Computed values

compound  symmetry  system  experiment  functional  remark  CBM effective mass [m₀]
Bi3NbO7  C2221  -  -  DFT-r2SCAN  -  0.66
Cd3HfSe2Br6  P21/c, #14  -  -  DFT-r2SCAN  doubtful  0.86
Cs2RbKCd4P4  C2/m  -  -  DFT-PBEsol  -  0.04
C6Al2Cl10N2S4  P-1, #2  at 0.5 GPa  -  DFT (LDA)  -  1.70
Al4CO4  Cmc21, #36  +4.5% shear strain between [010] and [100]  -  DFT-r2SCAN  -  0.39
Pb3Nb2O8  R-3m, #166  -  -  DFT-r2SCAN  -  1.65
RbKMgSnTe4  P422, #89  -  -  DFT-PBEsol  -  0.35
C22H12S2  P21  -  -  r²SCAN+D4  -  1.89
La2CCl2  P-3m1, #164  on the lattice of Gd2CCl2  -  r²SCAN+SOC  -  0.44
Al5B2P2As5  R3m, #160  -  -  vdW-DF-C09  -  0.27
LuSiO  R-3m  +1.12% shear strain between [11-20] and [1-100]  -  DFT-HSE06  doubtful  0.26
ZnO  R3m, #160  -3% biaxial strain in the (10-10) plane  unstrained ZnO (wurtzite, P63mc): electron mass = 0.24 m_e  DFT-PBEsol  -  0.13
Ga7AlTe2Se6  P3m1, #156  -  -  DFT (LDA)  -  0.11
C2Cl4N3P  Cmcm, #63  at 1 GPa  -  DFT (LDA)  doubtful  2.54
CaMn3SiGe3O12  R-3, #148  -  -  DFT-r2SCAN  not the ground state  0.39
MgCdZn4Se6  P3m1  -2.25% uniaxial strain along [1-100], other dimensions held  -  DFT-r2SCAN  -  0.14